Computed values

Task: estimate the r2SCAN+rVV10 result for BaAg2SiTe2Se2 in C2, No. 5.
Answer: d_NN(Si–Se) 2.28 Å, d_NN(Si–Te) 2.51 Å, d_NN(Ag–Se) 2.62 Å and d_NN(Ba–Se) 3.43 Å

Task: estimate the DFT-r2SCAN result for ScPt9Sb2 in P4/mmm, No. 123.
Answer: unscreened plasma energy of the conduction electrons 2.29 eV, lowest principal unscreened plasma frequency 1.80 eV, lowest bulk plasmon energy 22.89 eV, solar absorptance at zero transmittance 44 %, daylight transmission at 10 nm thickness 12 % and width of the hyperbolic frequency range 0.00 eV

Q: What does r2SCAN+U give for Sr4CoHfO8 in Cmmm, No. 65?
A: The Hf quadrupolar coupling constant C_Q (absolute value) is 870 MHz and the highest NQR transition frequency for Hf is 186 MHz.

Q: What does DFT-r2SCAN give for Zr2VCo2 in Immm, No. 71?
A: The N_4d(E_F) of Zr in states/(eV·Zr atom) is 0.80, the N_3d(E_F) of V in states/(eV·V atom) is 0.96 and the N_3d(E_F) of Co in states/(eV·Co atom) is 0.50.

Q: What does r2SCAN+rVV10 give for Y2AgTe in Cmcm?
A: The density of electronic states at ε_F is 0.57 per eV per atom.

Q: What does DFT-r2SCAN give for VNi14Pt in P4/mmm, No. 123?
A: The theoretical band-gap energy is 0.00 eV.

Task: estimate the r2SCAN+rVV10 result for SnTaS4 in C2/m, No. 12.
Answer: mean imaginary part of the interband dielectric function from 800 to 2500 nm 6.3

Task: estimate the DFT-r2SCAN result for Ta2NiGe in P-1.
Answer: resistivity × MFP, worst axis 22.2 ×10⁻¹⁶ Ω m²

Q: What does DFT-r2SCAN give for Cu2PtGa in Pmmn, No. 59?
A: The unscreened plasma energy of the conduction electrons is 6.79 eV, the lowest principal unscreened plasma frequency is 5.77 eV, the lowest bulk plasmon energy is 15.31 eV, the localized surface plasmon resonance quality factor −ε_1/ε_2 at 633 nm is 0.70, the solar absorptance at zero transmittance is 30 % and the daylight transmission at 10 nm thickness is 31 %.

Task: estimate the DFT-r2SCAN result for SrFeGa4 in Pmma, No. 51.
Answer: d_NN(Fe–Ga) 2.35 Å and d_NN(Sr–Ga) 3.17 Å

Q: What does DFT-r2SCAN give for Ta5WAs2 in Immm?
A: The DOS at E_F with SOC is 0.64 per eV per atom.

Q: What does DFT-r2SCAN give for RuCu4Zn5 in Pmmm, No. 47?
A: The N_4d(E_F) of Ru in states/(eV·Ru atom) is 0.61, the N_3d(E_F) of Cu in states/(eV·Cu atom) is 0.057 and the N_3d(E_F) of Zn in states/(eV·Zn atom) is 0.009.

Q: What does DFT-r2SCAN give for Bi3TiTaO9 in P21?
A: The Ta quadrupolar coupling constant C_Q (absolute value) is 700 MHz and the highest NQR transition frequency for Ta is 149 MHz.

Task: estimate the DFT-r2SCAN result for TaPd2Zn in P4/mmm, No. 123.
Answer: average Bader volume per Ta atom 14.4 Å^3, average Bader volume per Pd atom 17.0 Å^3 and average Bader volume per Zn atom 11.4 Å^3

Q: What does r2SCAN + SOC give for Ba3SrPa2N6 in C2/m, No. 12?
A: The valence-band spin splitting is 0.00 meV, the valence-band spin-splitting coefficient α is 0.00 eV Å, the conduction-band spin splitting is 0.00 meV and the coefficient α of the linear-in-k spin splitting in the conduction band is 0.00 eV Å.

Q: What does DFT-r2SCAN give for V2Al3 in P4/m, No. 83?
A: The unscreened plasma energy of the conduction electrons is 3.49 eV, the lowest principal unscreened plasma frequency is 3.26 eV, the lowest bulk plasmon energy is 17.61 eV, the localized surface plasmon resonance quality factor −ε_1/ε_2 at 633 nm is 0.00, the solar absorptance at zero transmittance is 43 % and the daylight transmission at 10 nm thickness is 28 %.

Task: estimate the DFT-r2SCAN result for Sr2PtCu3As4 in P-4m2, No. 115.
Answer: CIE L* 65, colour parameter a* 9, b* coordinate in CIELAB colour space 0.00 and chroma (C*_ab) 9

Q: What does DFT-r2SCAN give for In3Zr3TiS8 in R-3m, No. 166?
A: The V/N is 23.3 Å3/atom.

Q: What does DFT-r2SCAN give for Nb6RhSb in Pm-3?
A: The N_4d(E_F) of Nb in states/(eV·Nb atom) is 1.33, the N_4d(E_F) of Rh in states/(eV·Rh atom) is 1.08, the N_5s(E_F) of Sb in states/(eV·Sb atom) is 0.042 and the N_5p(E_F) of Sb in states/(eV·Sb atom) is 0.28.

Q: What does DFT-r2SCAN give for Ba3Tc2O9 in R-3m, No. 166?
A: The magnetic moment on the technetium atom is 0.48 μB.

Q: What does DFT-r2SCAN give for Fe4Pt in I4/m, No. 87?
A: The slope of ln(magnetic moment) vs. ln(volume) is 0.40 and the inverse volume compressibility is 198 GPa.

Q: What does DFT-r2SCAN give for Li2TaO3 in Fddd, No. 70?
A: The B/G ratio is 1.67, the longitudinal sound velocity is 5.57 km s⁻¹, the transverse sound velocity is 3.21 km s⁻¹, the mean acoustic wave velocity is 3.57 km s⁻¹, the Debye temperature is 501 K and the minimum lattice thermal conductivity κ_min is 1.5 W/mK.

Task: estimate the DFT-r2SCAN result for PuHfH4 in P4/mmm, No. 123.
Answer: DOS at E_F with SOC 0.25 per eV per atom

Q: What does r2SCAN + SOC give for Cs6BaF8 in Fm-3m, No. 225?
A: The valence-band spin splitting is 0.00 meV, the valence-band spin-splitting coefficient α is 0.00 eV Å, the conduction-band spin splitting is 0.00 meV and the coefficient α of the linear-in-k spin splitting in the conduction band is 0.00 eV Å.